Computed values

When NaTaN2 in I-42d is calculated with r2SCAN, the net magnetization is 0.00 μB per atom.
When orthorhombic ZnTeO4 in Pbcn (temperature: 300, mass of: Zn, mass: 24.3) is calculated with Boltzmann equation in r2SCAN, with Zn's mass set to 24.3, the average lattice thermal conductivity at 300 K (BTE, r2SCAN) with the atomic mass of one element changed is 4.54 W/(m K), the maximum directional κ_L at 300 K from the r2SCAN phonon Boltzmann transport equation with one element's mass modified is 5.53 W/(m K), the r2SCAN BTE phonon thermal conductivity κ_ph in the direction of poorest heat conduction at 300 K, with one element assigned a different mass is 3.59 W/(m K), the κ_lat anisotropy ratio (max/min) at 300 K from the r2SCAN phonon BTE with mass substitution on a single element is 1.54, the isotopically pure average lattice thermal conductivity at 300 K (r2SCAN, BTE, one element's mass changed) is 4.59 W/(m K) and the r²SCAN BTE mode-averaged phonon linewidth normalized by frequency at 300 K with mass substitution on one element is 2.28 %.
When La3Al5O12 in Ia-3d (wavelength: 165, thickness: 2000, diameter: 80, bias: 5, gap: HSE06, bands: semilocal) is calculated with a photodiode's simulation (drift-diffusion, with HSE06's gap and AMSET on r2SCAN's bands), the photodiode 3 dB bandwidth is 1.93 GHz, the quantum efficiency η at λ = 165 nm is 100 %, the product of 3 dB bandwidth and QE is 1.93 GHz and the saturation current density J_sat is 205.2 A/cm².
We ran HSE06, with r2SCAN's spin-orbit correction on monoclinic BaSiO3 in C2/c and found that its theoretical photodiode band gap is 6.28 eV.
When cubic Rb2AgScF6 in Fm-3m (gap: HSE06, wavelength: 193, thickness: 500) is calculated with r2SCAN with independent particles and HSE06's gap, at long wavelengths, the zero-frequency IPA refractive index n(0) is 1.51 and the long-wavelength birefringence in the independent-particle approximation is 0.000.
We ran linear response in r2SCAN on rhombohedral Y2Zr2N3 in R-3m (spin-orbit: if heavy) and found that its r2SCAN electron-phonon coupling constant λ including any spin-orbit correction is 0.64.
We ran ensemble Monte Carlo (on r2SCAN's valleys corrected by HSE06) on stannite Ag2ZnSiS4 and found that its mean electron velocity over the first 50 nm of travel (E = 100 kV/cm) is 2.07 10⁷ cm/s and its electron drift velocity at 100 kV/cm is 1.50 10⁷ cm/s.
We ran AMSET without the carriers' screening of phonons (r2SCAN's bands fitted to HSE06's, with spin-orbit coupling) on trigonal Cd3Te2S in P3m1 and found that its n-type carrier mobility at 600 K computed with AMSET is 138 cm²/Vs, its AMSET power factor at 600 K and optimal electron doping is 3.6 μW/(cm K²), its n-type Seebeck coefficient S (10¹⁹ cm⁻³, 600 K, AMSET) is -150 μV/K, its peak n-type ZT at 600 K with an assumed lattice thermal conductivity is 0.18, its AMSET-calculated n-type mobility at 600 K along the axis with the second-highest mobility is 134 cm²/Vs and its Fröhlich scattering rate for electrons in the pristine material at 600 K is 81.9 per ps.